Simulation summary

[PBEsol] TiSiAs (P4/nmm): net moment = 0.0 μB per atom
[r²SCAN+rVV10] CdInGaSnP4 (P222): net moment = 0.0 μB per atom
[r²SCAN+rVV10] AgAuO3 (C2): net moment = 0.0 μB per atom
[r²SCAN] CoNiPt (Imm2): net moment = 1.0 μB per atom
[r²SCAN] ThRuH2 (P-6m2): net moment = 0.0 μB per atom
[r²SCAN] NaSr6In2O6 (I4/mmm): net moment = 0.0 μB per atom
[r²SCAN] Li4ZnGa2 (Cmcm): net moment = 0.0 μB per atom
[r²SCAN] Sc6Fe16Ga7Si (Fm-3m): net moment = 1.4 μB per atom